Computed values

r2SCAN+D3(BJ) run on C2H6N10S2 [P-1], at 6 GPa finished: volume = 8.8 Å³/atom